DFT results

Compound; Space group; System; Theory; Remark; Result; experimental value
anti-NiAs-type niobium nitride; -; (11-20) surface, film thickness 7.5 Å; vdW-DF-cx; doubtful: it includes the strain energy of another functional's geometry; surface energy γ 3.2 J m-2; -
Ga2AlP2As; #156; C_As center, 1-in-4 replacement; PBEsol+D3; doubtful: it includes the strain energy of another functional's geometry; substitutional energy 2.3 eV; -
In3GaTe2Se2; P3m1; Pb substituting for In (next to 1 In and 3 Te), 1 in 12; r2SCAN+D3(BJ); -; "lattice constant a 4.123 Å; c lattice constant 17.22 Å; mean dopant–neighbour distance over the 4 closest atoms 2.954 Å; relative change in volume per atom 1.077 %"; -
ordered Zn0.5Cd0.5CO3; #148; Zn_Cd^× center, 40-atom supercell; PBE0@PBE; -; "computed width of the largest electronic gap close to E_F 5.729 eV; computed ε(lowest unoccupied) − ε(highest occupied) 5.729 eV"; -
tantalum diselenide; #194; isolated sheet, 1 ML; r2SCAN; -; near-Fermi-level density of states (DOS, window half-width ≈ 0.2 eV) 0.769 states/eV per atom; -
NaCl-type cadmium selenide; -; (001) surface, film thickness 8.6 Å; PBEsol+D3(BJ); -; vacuum work function 5.2 eV; -
ordered PtGe0.5Si0.5; #11; (010) surface, film thickness 5.5 Å; RPBE; -; near-Fermi-level density of states (DOS, window half-width ≈ 0.2 eV) 0.493 states/eV per atom; -
L12 FeNi3; #221; (111) surface, film thickness 8.1 Å; PBEsol; -; vacuum work function 5.2 eV; -
RuCo3Ni2; #156; -; PBEsol; -; E_f 0.1 eV atom⁻¹; -
L12 Cu3Au; #221; Cu_Au^× center, 32-site supercell, μ_Cu at the Cu-rich limit; PBE; -; defect formation energy 0.1 eV; -
LiIr; #187; (11-20) surface, film thickness 6.6 Å; LDA; -; surface energy γ 2.7 J m-2; -
ZrSiC2; #186; -; PBE; doubtful: it includes the strain energy of another functional's geometry; E_f 0.0 eV atom⁻¹; -
cobalt; #225; (110) surface, film thickness 6.2 Å; r2SCAN; -; vacuum work function 4.6 eV; Co (fcc, Fm-3m): work function = 5 eV
Li5Mg; #187; (11-20) surface, film thickness 4.6 Å; PBEsol; -; near-Fermi-level density of states (DOS, window half-width ≈ 0.2 eV) 0.671 states/eV per atom; -
titanium orthosilicate; #119; -1.5% biaxial strain in the (001) plane, indexed on the ordered cell; r2SCAN; -; "computed width of the largest electronic gap close to E_F 4.437 eV; computed ε(lowest unoccupied) − ε(highest occupied) 4.437 eV"; -
PtPdGe2; #26; (010) surface, film thickness 12.5 Å; WC; -; computed VBM–CBM gap 0.0 eV; -